Simulation summary

Formula  Space group  Case  Method  Remark  Result
(100)-oriented monoclinic Ba₂V₂Te₂O₁₁ surface  P2₁/m  outermost layer O (out of VO), subsurface O, V (out of VO) and O  r2SCAN  -  outer atoms move out from slab middle (O) -0.21 Å
(101)-oriented tetragonal YPd₂Ge₂ surface  I4/mmm  outermost layer a half layer of Y, subsurface Pd  r2SCAN  -  tensile surface stress averaged over directions 0.9 N/m
KOH  P21/c  (100) surface, ending in H over O, from the bulk band edges  HSE06  -  ionization potential 4.70 eV
hexagonal TaB₂  -  neutral vacant B site, B-rich  r2SCAN  -  unrelaxed formation energy -0.52 eV; change of net moment 0.0 μB
wurtzite AlN  -  migration of the Zn interstitial, neutral charge state  RPA+ on HSE06's orbitals  this method missed its lab check  migration barrier (within the (0 0 1) plane) 0.47 eV
GeSb2Te4  Pbam  (110) surface, ending in Sb over 2 Te, from the bulk band edges  r2SCAN+rVV10  -  electron affinity 4.25 eV
ordered zinc-blende In₀.₅Ga₀.₅As  -  migration of the He interstitial, neutral charge state  HSE06  -  migration barrier (within the (0 0 1) plane) 0.47 eV
spodumene (LiAlSi₂O₆)  -  self-trapped hole polaron  r2SCAN  -  trapping energy 1.02 eV; level above valence band 2.66 eV; distortion energy 1.64 eV; hopping barrier 0.05 eV
MgIr2O6  P42/mnm  (001) surface, ending in IrO2 over IrO2  r2SCAN  -  work function 4.98 eV
Ba5Sn3  I4/mcm  (001) surface, ending in half a plane of Sn over 2 Ba  r2SCAN  -  outer atoms move out from slab middle (Sn) -0.74 Å
CdZn2Te3  Cc  -  r2SCAN+rVV10  -  energy of formation -0.52 eV per atom
monoclinic CdSiAsP  Cc  self-trapped hole polaron  r2SCAN  no self-trapped carrier was found  trapping energy 0.00 eV
(121)-oriented tetragonal BeCdSn₂As₄ surface  I4̄  outermost layer a half layer of As, subsurface Sn, from the bulk band edges  HSE06  -  ionization potential 4.88 eV
Pr3SbO7  Cmcm  (001) surface, ending in Pr2O3 over 2 O, from the bulk band edges  r2SCAN  4f levels left out  electron affinity 0.88 eV
ZnRh₂O₄ spinel  -  substitutional In on the Zn site, in the growth that favours it most  r2SCAN with HSE06 band edges  further charges may be stable  formation energy with Fermi level in mid gap 0.99 eV
cubic Dy₂O₃  -  interstitial Ru  r2SCAN with HSE06 band edges  further charges may be stable; 4f levels left out  transition level above valence band (+4/+3) 0.65 eV; transition level below conduction band (+4/+3) 4.83 eV; transition level above valence band (+3/+2) 1.48 eV; transition level below conduction band (+3/+2) 4.00 eV; transition level above valence band (+2/+1) 3.56 eV; transition level below conduction band (+2/+1) 1.92 eV